Computed values

Q: What does r²SCAN+rVV10 give for P4/mbm YB4(001) on I4/mmm Sr4As2O(001) (remark: this method failed a lab check: work of separation)?
A: The W_sep is 2.90 J m⁻².

Q: What does r²SCAN+rVV10 give for tetragonal PdSe(001) covered by cubic ScAs(100)?
A: The shortest distance across the interface is 2.49 Å and the interface dipole barrier is -0.550 eV.

Q: What does r²SCAN+rVV10 with HSE06 band edges give for P63/mmc WSe2(0001) on F-43m BP(110), fit 3?
A: The band offset VBM(WSe2) − VBM(BP) is 0.970 eV and the band offset CBM(WSe2) − CBM(BP) is 0.435 eV.

Q: What does r²SCAN+rVV10 with HSE06 band edges give for R3m Sb2TeSe2(0001) on I4/mmm K2HgO2(110)?
A: The band offset VBM(Sb2TeSe2) − VBM(K2HgO2) is 0.443 eV and the band offset CBM(Sb2TeSe2) − CBM(K2HgO2) is -2.34 eV.

Task: estimate the r²SCAN+rVV10 result for Fm-3m Ag(110) on Pm-3m NbO(100), fit 2.
Answer: W_sep 2.45 J m⁻², shortest distance across the interface 2.71 Å and contact potential across the interface 0.884 eV

Q: What does r²SCAN+rVV10 give for rhombohedral AlF3(01-12) covered by SiO2(001) (P4_12_12)?
A: The shortest distance across the interface is 1.67 Å and the interface dipole barrier is -0.721 eV.

Q: What does r²SCAN+rVV10 with HSE06 band edges give for cubic BaZrO3(100) grown on rhombohedral InSe(0001)?
A: The band offset VBM(BaZrO3) − VBM(InSe) is -0.845 eV and the band offset CBM(BaZrO3) − CBM(InSe) is 2.71 eV.

Task: estimate the r²SCAN+rVV10 with HSE06 band edges result for the TaS2–BiOI monolayer interface (remark: this method failed a lab check: a barrier's change between two contacts, against spectra).
Answer: electron Schottky barrier 1.20 eV and hole Schottky barrier 0.851 eV

Q: What does r²SCAN+rVV10 give for hexagonal NbN(10-10) covered by hexagonal NbSe2(0001), lattice match 2?
A: The W_sep is 0.507 J m⁻², the shortest distance across the interface is 3.12 Å and the contact potential across the interface is 0.156 eV.

Q: What does r²SCAN+rVV10 with HSE06 band edges give for Sb(0001) in contact with fluorite-structured CeO2(110)?
A: The electron Schottky barrier is 1.77 eV.

Task: estimate the r²SCAN result for Ni8SiP2 (Immm, No. 71).
Answer: modulus of elasticity in shear 78 GPa and Young's modulus E 208 GPa

Task: estimate the r²SCAN+rVV10 with HSE06 band edges result for monoclinic CaGa4O7(100) grown on hexagonal MoS2(0001).
Answer: band offset VBM(CaGa4O7) − VBM(MoS2) -1.43 eV and band offset CBM(CaGa4O7) − CBM(MoS2) 1.61 eV